Calculated properties

The band of the antisymmetric Mo-Cl stretch of Cl bonded to Mo (the lower in wavenumber of 2 such; one mode per cell) at the reacting site before the step O-MoCl4* + AlMe3 → O-MoMeCl3* + AlMe2Cl (earlier: MoCl5 binds at O-H and loses Cl as HCl) on α-cristobalite SiO2(101) surface with 4.9 single silanol groups per nm² (1.6 nm² surface cell) was studied in PBEsol (remark: not checked against measurements; less sure, as it couples to atoms that were held), where its infrared intensity (per cell, field normal to the surface) equals 3.8 km/mol.